DFT results

Calculations on the reaction SiOC(CF3)(CHC(CF3)(O))* → hfac* + Si* on Ru(0001) (hfac: hexafluoroacetylacetonate) with rev-vdW-DF2 (remark: this method missed its lab check) yield an energy barrier for the surface reaction from the adsorbed initial state of 0.47 eV.
With rev-vdW-DF2, we obtain for an adatom of Se on free-standing monolayer WSe2 (2H) under 2% biaxial compression a most stable charge state for EF at midgap of 0.00 e.
Calculations on an In atom (bonded to 6 O; 3.54 Å from the defect) at an O vacancy (charge +2; the missing O was bonded to 1 In, 1 Ga and 1 Zn; nearest metals In at 2.2 Å, Zn at 2.2 Å, Ga at 2.8 Å, Zn at 3.1 Å and In at 3.5 Å) in amorphous InGaZnO4 of low density (5.24 g/cm³) with r2SCAN (remark: not checked against measurements; a learned potential made the glass; includes a lasting rearrangement of the glass; without the cell's charged background, about 0.2 eV higher per unit of positive charge; with the core hole its sign may differ) yield an In 1s binding energy shift in the initial-state approximation, relative to the In mean in the pristine film of -0.09 eV and an In 1s binding energy shift in the initial-state approximation, relative to the same atom without the defect of 0.14 eV.
With HSE06+rVV10 on r²SCAN+rVV10 geometries, we obtain for one Y atom on free-standing pristine hexagonal bilayer SiO2 (remark: the same calculation in r2SCAN+rVV10 missed its lab check) an E_sheet + E_free atom − E_sheet+atom at the most stable site of 1.31 eV.
With harmonic transition-state theory on rev-vdW-DF2, we obtain for Rh(C2H5)(CO)2(a) → Rh(C2H4)(CO)2(a) + H(a) on the Rh(111) facet (remark: this method missed its lab check on barriers; further bonds break past the saddle) a log10(k1/s⁻¹), forward step, T = 200 °C of 10.1, a log10(k1/s⁻¹), forward step, T = 300 °C of 10.8, a log10(k1/s⁻¹), forward step, T = 400 °C of 11.3 and a log10 of the backward rate constant in site⁻¹ s⁻¹ at 300 °C and unit coverages of 6.4.
Calculations on a pair made of carbon incorporated on the oxygen sublattice and tin incorporated on the hafnium sublattice (C_O–Sn_Hf) in monoclinic HfO2 (charge state +4, 3-fold coordinated O site, C1 symmetry) with HSE06 at r²SCAN's lattice yield an average distance between the defect C atom and 3 neighboring O atoms of 1.280 Å.
With r2SCAN, we obtain for V_Mo migration in Mo2C [Pbcn, #60] (self-diffusion, axes a < c < b) (remark: not checked against measurements; activation energies built on it missed their lab check) an in-plane migration barrier, (010) plane of 2.46 eV and an upper-bound activation energy for migration in three dimensions of 2.69 eV.
Calculations on F solute atom at the [001] symmetric tilt Σ5 (310) grain boundary in face-centred cubic Ir (replacing Ir at the most open boundary site, coverage of one solute atom per 0.94 nm²) with r2SCAN (remark: this method missed its lab check) yield an energy change on moving the solute from a substitutional site in bulk Ir to the segregation site of -1.74 eV.
With PBEsol on r²SCAN geometries, we obtain for Sn interstitial in a-Ru50Ta50 (seeded in the largest open-volume sites and relaxed, site-averaged) (remark: not checked against measurements; a learned potential made the glass) a solution energy relative to bulk Sn of 0.44 eV.
Calculations on the etch step (*Si)SiF3 + HF(g) + HF(g) → *SiH + HF(g) + SiF4(g) (HF breaking the last Si-Si back bond, with a second HF as the proton's relay; once the site has reacted with 2 HF) on mono-H-terminated Si(111), one H per top-layer Si (A = 1.15 nm² per surface cell) with transition-state theory on rev-vdW-DF2//r²SCAN+rVV10 (remark: r2SCAN+rVV10 missed its lab check on barriers) yield a log10 k (k in s⁻¹) at 25 °C, starting from the adsorbed state of -14.5, a log10 k (k in s⁻¹) at 250 °C, starting from the adsorbed state of -3.2 and a log10 k (k in s⁻¹) at 600 °C, starting from the adsorbed state of 2.9.
With LDA, we obtain for monoclinic P21/c ZrO2 with 6.25% cation-site Gd doping and 1.56% of O sites vacant for charge compensation (lattice-matched to the polar phase's (111) plane under +1% biaxial strain, own minimum-energy orientation, cation disorder from a single Zr30Gd2O63 SQS) (remark: not checked against measurements) an orientationally averaged static dielectric constant, clamped cell of 20.6, a static κ normal to the film at fixed strain, with the long axis about 55° and the 2-fold axis about 55° off the film normal and the normal in the obtuse angle of 21.3, a mean optical dielectric constant of 5.41, a lowest eigenvalue of the clamped static dielectric tensor of 18.6, a middle principal static relative permittivity at fixed strain of 21.0 and a greatest principal value of the static relative permittivity tensor at zero strain change of 22.2.
With r²SCAN-D4//PBE0-D3(BJ), we obtain for the gas-phase reaction Rh(MeCp)(cod) + H2 → RhH(cod) + MeCpH (cod: 1,5-cyclooctadiene) (remark: not checked against measurements; the saddle lies below the separated products; oxidative addition wasn't searched) an apparent enthalpy barrier of the single step at 298 K, relative to infinitely separated reactants of 132.8 kJ mol⁻¹.
Calculations on a pair made of a gallium vacancy and a phosphorus vacancy (V_Ga–V_P) in zinc-blende GaP (charge -3, spin 1/2, about Cs symmetry, nucleus: P with 4 Ga at 2.34 to 2.42 Å, 5.77 Å from the atom with the most spin, mean of 2 alike) with PBEsol on HSE06 geometries (remark: the isotropic part lacks core polarization; in a test radical the isotropic part was over 25% off the all-electron value) yield a ³¹P Fermi contact hyperfine constant of 127 MHz and a dipolar ³¹P hyperfine coupling T (A∥ = A_iso + 2T) of 9.27 MHz.
Calculations on aluminum on a lattice site (Al_Ge) in diamond-cubic Ge [Fd-3m, #227] (experimental lattice constants, q = -1) with r2SCAN yield a 4-atom average of the Ge net atomic charge (Bader) at 2.4 Å from the defect center of -0.47 e and a 11-atom average of the Ge net atomic charge (Bader) at 4.0 Å from the defect center of 0.00 e.
Calculations on the reaction CH3C(CH2)CH2* → tmm* + H* on Mo/N-terminated β-Mo2N(001) (tmm: trimethylenemethane) with r²SCAN+rVV10//rev-vdW-DF2 (remark: not checked against measurements; the program warned about an electronic state) yield a reaction energy at infinite separation of the adsorbed species of -0.53 eV.
Calculations on SiH3Cl adsorbed on CoSi(100) exposing both Co and Si atoms with rev-vdW-DF2 (remark: this method missed its lab check) yield an adsorption energy (negative values indicate binding) of -1.57 eV and an E_form (ref. SiH4(g), HCl(g), H2(g)) of -2.32 eV.
With PBE0-D3(BJ)//ωB97X-D3(BJ), we obtain for gas-phase negative ion formation via e⁻ + IrCl(OH) → Ir(OH) + Cl⁻ (remark: not checked against measurements) a thermochemical threshold Eth(0 K) of 0.55 eV.
With DD-RSH-CAM, we obtain for Mn on Si's site in GeSi3 [P-4m2] (an ordered alloy, on the 2g site with 2 Si + 2 Ge neighbours at a mean 2.38 Å) (remark: less sure for a partly filled d or f shell; a charge may not be stable; this method missed its lab check) an E(+/0) - E_VBM of 0.11 eV and an E_CBM - E(+/0) of 0.78 eV.
Calculations on a C atom (in C4H12NO3Si; bonded to 2 H, O and Si) of the adsorbed product of the step O-SiMe2(NMe2)* + O3 → O-SiMe(NMe2)(CH2-OOOH)* (earlier: SiMe2(NMe2)2 binds at O-H and loses NMe2 as HNMe2) on OH-terminated α-cristobalite SiO2(101) bearing 4.9 single Si–OH groups per square nanometer (0.61 nm⁻² coverage) with PBEsol ΔSCF on r²SCAN+rVV10 geometries (remark: not checked against measurements; the product may have lower forms) yield a C 1s core-level shift with respect to C bound to 3 H and Si in gaseous bis(dimethylamino)dimethylsilane of 1.92 eV.
Calculations on gaseous Fe(acac)2⁺ (cation of: bis(acetylacetonato)iron) with ωB97M-V//ωB97X-D3(BJ) yield a spin multiplicity of the ground state of 6.
Calculations on pseudomorphic Ru/Mg(0001) with PBEsol (remark: the same calculation in r2SCAN+rVV10 missed its lab check on wetting) yield an energy per atom to add ML 1, referenced to strain-free bulk metal (negative if wetting) of 2.35 eV, a per-atom energy of added monolayer 2 with the unstrained bulk metal as zero of 0.65 eV, a per-atom energy of added monolayer 3 with the unstrained bulk metal as zero of 0.77 eV, a formation energy of the first monolayer per unit area, from the bulk metal and the bare substrate of 4.31 J m-2, an energy released per atom on forming the first monolayer from free gas-phase atoms (positive if exothermic) of 5.42 eV and an energy of the substrate-capped first monolayer relative to the uncapped overlayer, per film atom of -1.44 eV.
With ωB97M-V//ωB97X-D3(BJ), we obtain for gaseous CoCl2Br⁻ (anion of: bromodichlorocobalt) a spin multiplicity of the ground state of 4.
Calculations on the aqueous equilibrium [TeO(OH)5]⁻ + HF ⇌ [TeOF(OH)4]⁻ + H2O with r²SCAN-D4/SMD//B3LYP-D4 with 12 explicit outer waters (remark: not checked against measurements, and ωB97M-V/SMD's mean absolute error on binding constants is 1.8 log units) yield a log_10 K (25 °C) of 0.7.
With r²SCAN+rVV10, we obtain for the reaction HCl(g) → Cl(surface) + 1/2 H2(g) on bare GaAs(110) following chlorine adsorption, 5.9 × 10¹⁴ cm⁻² Cl added (A = 1.35 nm² per surface cell) (remark: this method missed its lab check on metals; a rebuilt layer, which a real surface needn't reach) an integral reaction energy at this coverage, averaged from zero coverage of -1.05 eV.
Calculations on Si–Si bond scission by OH⁻ in water for the silicon model cluster SiH2(SiH3)–SiH3 (1 M etchant, 3 more waters treated explicitly, associative channel) with PBE0-D3(BJ)/SMD//B3LYP-D4 (remark: this method missed its lab check; the change with temperature is unreliable) yield a log₁₀(k_TST/s⁻¹) per bond (80 °C, [etchant] = 1 M) of 2.8.
With r²SCAN-D4//ωB97X-D3(BJ), we obtain for gaseous Mg(OEt)2 (name: diethoxomagnesium) (remark: not checked against measurements) a vertical ionization energy of 8.35 eV, a first adiabatic ionization energy of 8.37 eV, an EA (adiabatic) of 0.56 eV and a negative-ion vertical detachment energy of 1.37 eV.
With CCSD(T) with measured sublimation enthalpies and rev-vdW-DF2's formation energy of the solid, we obtain for Mo(CO)6(g) + 2 SiH3CH3(g) → MoSi2(s) + 6 CO(g) + 2 H2(g) + 2 CH4(g) a 298 K reaction enthalpy of 0.20 eV.
With PBE0-D3(BJ)//ωB97X-D3(BJ), we obtain for the product complex of the gas-phase protolysis Ir(C2H4)2Cp + HI → Ir(C2H4)2I + CpH (total electron spin 0) (remark: not checked against measurements) a H − H(separated reactants) at 298 K of -50.0 kJ mol⁻¹.
With HSE06, we obtain for K on Zr's site in monoclinic ZrO2 [P21/c] a nearest-neighbour K–O distance, charge state +1 of 2.34 Å, a K displacement from the ideal lattice site, charge state +1 of 0.91 Å, a nearest-neighbour K–O distance, charge state 0 of 2.31 Å, a K displacement from the ideal lattice site, charge state 0 of 0.23 Å, a nearest-neighbour K–O distance, charge state -1 of 2.33 Å and a K displacement from the ideal lattice site, charge state -1 of 0.20 Å.
With r²SCAN+rVV10, we obtain for the reaction SiMe3(NMe2) → C5H14NSi* + H* (by C-H scission, with the H going to the surface's N; SiMe3(NMe2) = (dimethylamino)trimethylsilane) on pristine TiN(100) (slab cell with a surface area of 1.16 nm²) a H–N separation at the saddle point for the bond that forms of 1.22 Å, a dTS(C–H) of the bond cleaved in the reaction of 1.53 Å and a lower bound on the saddle-point imaginary frequency of 1011 cm^-1.
Calculations on the gas-phase dissociative electron attachment e⁻ + MoO(NMe2) → Mo(NMe2) + O⁻ with r²SCAN-D4//ωB97X-D3(BJ) (remark: not checked against measurements) yield a thermochemical threshold Eth(0 K) of 5.29 eV.
With PW6B95-D3(BJ) on a saddle from the learned potential OrbMol-v2, we obtain for the gas-phase oxidative addition PtCl2(CO)2 + CH3CH2I → Pt(C2H5)Cl2I(CO)2 (remark: not checked against measurements; DFT didn't confirm this saddle; backside and radical paths weren't searched) an electronic energy change from the separated reactants to the transition structure on the singlet potential energy surface of 197.1 kJ mol⁻¹.